* 6-atom Cu cluster on bare bixbyite In2O3(111), lowest-energy structure lying parallel to the surface: r2SCAN+rVV10 minimum Cu–Cu distance within the cluster 2.35 Å, shortest interatomic distance to O in the surface 1.89 Å, cluster net charge from Bader analysis 0.83 e, cluster-projected net spin moment, Hirshfeld scheme 0.4 μB, cluster–substrate binding energy excluding the relaxation of the detached cluster (positive = bound) 6.51 eV
* 4H-SiC, carbon–silicon divacancy (Va_C–Va_Si), hexagonal Si site plus cubic (k) C site, M(q = +1) = 1 μ_B, M(q = 0) = 2 μ_B: HSE06 (remark: the spin is unsure; may be a broken-symmetry spin state; such barriers missed their lab check, and real ones can be far lower) classical hole capture barrier at charge 0 from the configuration coordinate diagram 0.58 eV, E_b (Marcus), hole capture, q = 0 0.55 eV
* gaseous NiCl2(NMe3): ωB97M-V//PBE0-D3(BJ) ground-state spin multiplicity 3
* ZB GaAs, B replacing As (B_As), q = -2, no scattering by free electrons or holes: r2SCAN + T-matrix and Boltzmann transport (remark: this method missed its lab check on dopants that give free carriers; the defect's scattering is probably a little low) κ_L at room temperature with 1 × 10¹⁷ defects/cm³ 42.5 W/(m·K), κ_lat(300 K) at a defect concentration of 1×10¹⁸ cm⁻³ 42.3 W/(m·K), lattice thermal conductivity κ_l (300 K, 1e19 defects/cm³) 40.5 W/(m·K), κ_ph (T = 300 K, N_def = 1 × 10²⁰ cm⁻³) 31.5 W/(m·K), 300 K lattice thermal conductivity at a defect density of 1E21 cm-3 16.1 W/(m·K)